Simulation summary

dication [Ru(C2H4NO2)(H2O)4]²⁺ in water, octahedral, doublet, ligand bound by 1 O on N and 1 carbonyl O, protonated at amide N; ligand, in any protonation state: acetohydroxamate | B3LYP-D4/C-PCM with no outer waters | bond length from Ru to the ligand's O on N 1.930 Å | bond length from Ru to the ligand's carbonyl O 2.041 Å | r_min(Ru–O_water) 2.058 angstrom | longest Ru–water bond distance 2.122 angstrom